Calculations on the (0 1 0) surface of K$_5$H$_3$F$_2$ (space group C2/m, No. 12) (7.7 Å slab) with SevenNet-l3i5 (machine-learned potential) yield a surface energy of 0.36 J/m2.

Calculations on the (11$\bar{2}$0) surface of WC-type ruthenium monoboride (8.5 Å slab) with r2SCAN+SOC (remark: doubtful: it includes the strain energy of another functional's geometry) yield a surface energy of 3.13 J/m2.

Calculations on the (1 1 0) surface of Zr$_3$NbCu$_2$ (space group P4/mmm, No. 123) (9.3 Å slab) with PET-MAD-S 1.6 (machine-learned potential) yield a surface energy of 1.78 J/m2.

Calculations on the (101) surface of Mg2Pt (space group I4/mcm) (18.9 Å film) with PET-OMAD-S (machine-learned potential) yield a surface energy of 1.14 J/m2.

With HSE06 hybrid DFT, we obtain for the (1 1 0) surface of Pd$_3$Ni$_7$ (space group C2/m, No. 12) (10.4 Å slab) (remark: doubtful: it includes the strain energy of another functional's geometry) a surface energy of 1.51 J/m2.

Calculations on the (11$\bar{2}$0) surface of InGa$_4$N$_2$As$_3$ (space group R3m, No. 160) (5.6 Å slab) with SevenNet-0 (machine-learned potential) (remark: doubtful: the cell's symmetry or starting geometry may have kept it from a lower structure) yield a surface energy of 0.20 J/m2.

Calculations on the (1 1 0) surface of Hf$_2$TiNi (space group P4/mmm, No. 123) (8.8 Å slab) with r2SCAN meta-GGA yield a surface energy of 1.78 J/m2.

With vdW-DF2, we obtain for the (11-20) surface of K5AuP2 (space group R-3m) (8.3 Å film) (remark: doubtful: it includes the strain energy of another functional's geometry) a surface energy of 0.51 J/m2.

With HSE06 hybrid DFT, we obtain for the (10$\bar{1}$0) surface of Nb$_4$V$_2$C$_3$ (space group P31m, No. 157) (13.7 Å slab) (remark: doubtful: it includes the strain energy of another functional's geometry) a surface energy of 3.29 J/m2.

Calculations on the (100) surface of Mg4ScSe5 (space group I4/mmm) (7.7 Å film) with DFT (PBEsol) yield a surface energy of 0.82 J/m2.

Calculations on the (0 1 0) surface of Ni$_7$Al$_3$ (space group C2/m, No. 12) (3.6 Å slab) with WC (remark: doubtful: it includes the strain energy of another functional's geometry) yield a surface energy of 2.62 J/m2.

Calculations on the (1 0 0) surface of In$_3$Ga$_2$As$_3$Sb$_2$ (space group Imm2, No. 44) (6.5 Å slab) with DFT (PBEsol) yield a surface energy of 0.53 J/m2.

Calculations on the (1 0 0) surface of Pt$_6$Ag$_5$ (space group C2/m, No. 12) (14.7 Å slab) with r2SCAN meta-GGA yield a surface energy of 1.80 J/m2.

Calculations on the (1 0 0) surface of Ti$_5$In (space group Cmmm, No. 65) (8.2 Å slab) with DFT (PBEsol) yield a surface energy of 1.87 J/m2.

With rigid-ion Morse (force field), we obtain for the (11$\bar{2}$0) surface of SrAl$_2$Ge$_2$O$_8$ (space group P$\bar{3}$, No. 147) (8.0 Å slab) a surface energy of 1.63 J/m2.

With r2SCAN meta-GGA, we obtain for the (0 1 0) surface of Mg$_2$CdHgSe$_4$ (space group Cm, No. 8) (6.4 Å slab) a surface energy of 0.43 J/m2.

Calculations on the (001) surface of HfSn2SiO8 (space group Immm) (10.0 Å film) with HSE06 hybrid DFT yield a surface energy of 1.11 J/m2.

Calculations on the (0 0 1) surface of RbBS$_3$ (space group P2$_1$/c, No. 14) (5.6 Å slab) with HSE06 hybrid DFT yield a surface energy of 0.22 J/m2.

With vdW-DF2, we obtain for the (10$\bar{1}$0) surface of Mg$_2$Au$_4$CuSn (space group R$\bar{3}$m, No. 166) (6.6 Å slab) (remark: doubtful: it includes the strain energy of another functional's geometry) a surface energy of 0.44 J/m2.

Calculations on the (100) surface of Np (space group P4/nmm) (4.6 Å film) with PET-OMat-S (machine-learned potential) yield a surface energy of 1.53 J/m2.

With DFT (PBEsol), we obtain for the (10-10) surface of Na3Ba3PBi2 (space group P-62m) (14.5 Å film) a surface energy of 0.60 J/m2.

With r2SCAN meta-GGA, we obtain for the (10-10) surface of Mg2YPd4Al (space group R-3m) (5.2 Å film) a surface energy of 1.30 J/m2.

With r2SCAN meta-GGA, we obtain for the (1 0 0) surface of Sr$_2$Pt$_2$In (space group C2/c, No. 15) (9.9 Å slab) a surface energy of 0.85 J/m2.

With HSE06 hybrid DFT, we obtain for the (11$\bar{2}$0) surface of SrCu (space group R$\bar{3}$m, No. 166) (4.3 Å slab) (remark: doubtful: it includes the strain energy of another functional's geometry) a surface energy of 0.59 J/m2.